Calculated properties

When the removal of one surface atom as MoF4(g) on initially bare Mo(110), after adsorbing 7.2 F per nm² (0.84 nm² cell) is calculated with rev-vdW-DF2//r2SCAN+rVV10 (remark: not checked against measurements; an upper bound), the lowest removal energy found among the sites, with any ligands supplied by the surface is 7.36 eV. We ran RPBE//r2SCAN+rVV10 on the removal of one surface atom as InF3(g) on previously bare (111) facet of bixbyite-phase In2O3 on which O atoms at an areal density of 1.7 nm⁻² have each been replaced with 2 F (cell area 1.78 nm²) (remark: not checked against measurements; an upper bound) and found that its lowest removal energy found among the sites, with any ligands supplied by the surface is 4.88 eV. We ran r2SCAN+rVV10 on the removal of one surface atom as AlBr(g) on initially clean Al(111) after adsorption of 7.3 Br atoms per nm² (cell area 0.83 nm²) (remark: not checked against measurements; a rebuilt layer, which a real surface needn't reach; an upper bound) and found that its lowest removal energy found among the sites, with any ligands supplied by the surface is 2.50 eV. We ran rev-vdW-DF2//r2SCAN+rVV10 on the removal of one surface atom as TiCl4(g) on Cl/TiN(100) with 11.2 Cl atoms nm⁻² adsorbed on the originally clean surface (cell area 0.71 nm²) (remark: not checked against measurements; a rebuilt layer, which a real surface needn't reach; an upper bound) and found that its lowest removal energy found among the sites, with any ligands supplied by the surface is 1.31 eV. When the removal of one surface atom as GeO(g) on initially clean Ge(100)-p(2×2) with buckled dimers after adsorption of 18.8 O atoms per nm² (cell area 1.28 nm²) is calculated with rev-vdW-DF2//r2SCAN+rVV10 (remark: not checked against measurements; a rebuilt layer, which a real surface needn't reach; an upper bound), the lowest removal energy found among the sites, with any ligands supplied by the surface is 3.12 eV. When the removal of one surface atom as AlBr3(g) on (0001)-oriented α-phase Al2O3 (initially adsorbate-free) with 2 Br substituted per O removed, at 5.1 O removed per nm² (cell area 1.37 nm²) is calculated with RPBE//r2SCAN+rVV10 (remark: not checked against measurements; a rebuilt layer, which a real surface needn't reach; an upper bound), the lowest removal energy found among the sites, with any ligands supplied by the surface is -0.23 eV. When the removal of one surface atom as SiH3(g) on H-terminated Si(110) (one H per top Si atom) with 3.2 H per nm² additionally adsorbed (cell area 1.25 nm²) is calculated with rev-vdW-DF2//r2SCAN+rVV10 (remark: not checked against measurements; a rebuilt layer, which a real surface needn't reach; an upper bound), the lowest removal energy found among the sites, with any ligands supplied by the surface is 3.02 eV. We ran r2SCAN+rVV10 on the removal of one surface atom as CuI(g) on initially bare Cu(100), after adsorbing 1.0 I per nm² (1.01 nm² cell) (remark: not checked against measurements; an upper bound) and found that its lowest removal energy found among the sites, with any ligands supplied by the surface is 4.82 eV. We ran HSE06//r2SCAN+rVV10 on the removal of one surface atom as H2O(g) on initially bare a-InGaZnO4 with 7.7 HBr adsorbed per nm² (cell area 1.16 nm²) (remark: not checked against measurements; a rebuilt layer, which a real surface needn't reach; an upper bound; one patch of a glass that a learned potential made) and found that its lowest removal energy found among the sites, with any ligands supplied by the surface is 1.51 eV. We ran HSE06//r2SCAN+rVV10 on the removal of one surface atom as AlCl3(g) on AlN(10-10), with one OH on each top Al and one H on each top N, after replacing 6.5 OH per nm² by Cl (cell area 0.93 nm²) (remark: not checked against measurements; an upper bound; the starting surface has a lower form) and found that its lowest removal energy found among the sites, with any ligands supplied by the surface is 5.60 eV. When the removal of one surface atom as H2O(g) on hydroxylated (001) surface of anatase TiO2, carrying 4.7 terminal OH per nm², with 1.6 HF per nm² adsorbed (cell area 1.28 nm²) is calculated with rev-vdW-DF2//r2SCAN+rVV10 (remark: not checked against measurements; a rebuilt layer, which a real surface needn't reach; an upper bound), the lowest removal energy found among the sites, with any ligands supplied by the surface is 0.94 eV. We ran RPBE//r2SCAN+rVV10 on the removal of one surface atom as GaCl3(g) on reconstructed clean β-Ga2O3(010) surface after adsorption of 15.3 HCl molecules per nm² (cell area 1.37 nm²) (remark: not checked against measurements; a rebuilt layer, which a real surface needn't reach; an upper bound) and found that its lowest removal energy found among the sites, with any ligands supplied by the surface is 0.25 eV. We ran r2SCAN+rVV10 on the removal of one surface atom as AgCl(g) on initially clean Ag(111) after adsorption of 1.2 Cl atoms per nm² (cell area 0.86 nm²) (remark: not checked against measurements; an upper bound) and found that its lowest removal energy found among the sites, with any ligands supplied by the surface is 3.94 eV. When the removal of one surface atom as ZnBr2(g) on hydroxylated wurtzite ZnO(0001) with 5.6 bridging OH per nm², after replacing 5.5 OH per nm² by Br (cell area 1.08 nm²) is calculated with HSE06//r2SCAN+rVV10 (remark: not checked against measurements; an upper bound; the polar slab has an unscreened field), the lowest removal energy found among the sites, with any ligands supplied by the surface is 2.78 eV. We ran RPBE//r2SCAN+rVV10 on the removal of one surface atom as HfBr4(g) on initially bare a-HfO2 with 5.0 HBr adsorbed per nm² (cell area 1.20 nm²) (remark: not checked against measurements; a rebuilt layer, which a real surface needn't reach; an upper bound; one patch of a glass that a learned potential made) and found that its lowest removal energy found among the sites, with any ligands supplied by the surface is 1.33 eV. When the removal of one surface atom as GeCl4(g) on initially bare Si0.5Ge0.5(100), with buckled dimers (p(2×2)), after adsorbing 3.3 HCl per nm² (cell area 1.23 nm²) is calculated with RPBE//r2SCAN+rVV10 (remark: not checked against measurements; an upper bound; one random arrangement of the alloy), the lowest removal energy found among the sites, with any ligands supplied by the surface is 6.62 eV.